Simulation summary

- K2Mg2Si2O7 (P-31m), (10-10) slab, 4.4 Å film: LDA CBM depth below vacuum 0.98 eV
- NaGaO2, (010) thin film, about 7 Å thick: r²SCAN CBM depth below vacuum 3.03 eV
- pyrite-type MgTe2, (110) slab, 12.4 Å film: r²SCAN CBM depth below vacuum 3.83 eV
- ZrTe, neutral tellurium vacancy in a sheet, 36-atom cell: HSE (remark: doubtful) CBM depth below vacuum 3.74 eV
- fergusonite YTaO4 (C2/c), (110) slab, 14.2 Å film: r2SCAN+rVV10 CBM depth below vacuum 1.06 eV
- InPbClI2 (Cmcm), sheet, 3 layers: HSE CBM depth below vacuum 2.99 eV
- Al5P2As3 (C2), (100) slab, 17.7 Å film: r2SCAN+D4 CBM depth below vacuum 4.52 eV
- Pb2CdS3 (Imm2), (100) slab, 10.6 Å film: r²SCAN CBM depth below vacuum 4.07 eV
- In2SiS3 (P-1), ultrathin sheet, 1 layer: r2SCAN+rVV10 CBM depth below vacuum 2.74 eV
- Ga5AlP4As2 (Cm), (010) slab, 5.8 Å film: r2SCAN+D3(BJ)-ATM CBM depth below vacuum 4.96 eV
- TiS3 (Cmcm), ultrathin sheet, 1 layer: revTPSS CBM depth below vacuum 5.05 eV
- MgPb2SSe2 (P3m1), (11-20) slab, 8.2 Å film: GGA-PBEsol CBM depth below vacuum 3.48 eV
- ullmannite-type IrSbSe (P213), (001) surface, 12.4 Å film: SCAN CBM depth below vacuum 4.64 eV
- Ce2N2Se (P-3m1), (10-11) surface, 15.1 Å film: TASK CBM depth below vacuum 0.92 eV
- CdHg2SSe2 (Cmc21), (100) slab, 12.8 Å film: r²SCAN CBM depth below vacuum 4.78 eV
- KCaBiI6 (P312), (11-20) surface, 3.9 Å film: r²SCAN CBM depth below vacuum 4.07 eV